First-principles data

crystal; symmetry; theory; remark; E − E(Pm order, 62% unlike pairs) [meV/atom]
S1 Se2 Te1 Zn4; No. 8; HSE06 hybrid DFT; doubtful: it includes the strain energy of another functional's geometry; -6.843